Computed values

La-doped zinc-blende ZnO (12.5% of cation sites) with 6.25% compensating cation vacancies, stress-free, Zn39La6O48 SQS supercell, one configuration by r²SCAN+rVV10 -> ECN of Zn 4.0, mean bond distance of Zn to its bonded neighbours 1.972 Å, ECN of La 4.6, mean bond distance of La to its bonded neighbours 2.360 Å, ECN of O 3.5, mean bond distance of O to its bonded neighbours 1.987 Å
rocksalt-structured ZnO with substitutional Sn (4.17% of cation sites) and charge-compensating cation vacancies (4.17% of cation sites), stress-free, Zn44Sn2O48 SQS supercell, one configuration by r²SCAN+rVV10 -> ECN of Zn 5.9, mean bond distance of Zn to its bonded neighbours 2.124 Å, ECN of Sn 6.0, mean bond distance of Sn to its bonded neighbours 2.065 Å, ECN of O 5.7, mean bond distance of O to its bonded neighbours 2.122 Å
zb-ZnO with 4.17% S on the anion sublattice, σ = 0, Zn48O46S2 supercell by r²SCAN+rVV10 -> ECN of Zn 3.9, mean bond distance of Zn to its bonded neighbours 1.974 Å, ECN of O 4.0, mean bond distance of O to its bonded neighbours 1.970 Å, ECN of S 4.0, mean bond distance of S to its bonded neighbours 2.248 Å
rock salt Zn0.67Mg0.33O with S on 8.33% of the anion sites, stress-free, Zn32Mg16O44S4 SQS supercell, one configuration by r²SCAN+rVV10 -> ECN of Zn 5.5, mean bond distance of Zn to its bonded neighbours 2.144 Å, ECN of Mg 5.9, mean bond distance of Mg to its bonded neighbours 2.120 Å, ECN of O 5.7, mean bond distance of O to its bonded neighbours 2.124 Å
magnesium-doped ZnS, hexagonal BN-like polymorph with planarity enforced, 33.3% cation-site doping, stress-free, Zn32Mg16S48 SQS supercell, one configuration by r²SCAN+rVV10 -> ECN of Zn 3.6, mean bond distance of Zn to its bonded neighbours 2.339 Å, ECN of Mg 4.5, mean bond distance of Mg to its bonded neighbours 2.487 Å, ECN of S 3.8, mean bond distance of S to its bonded neighbours 2.385 Å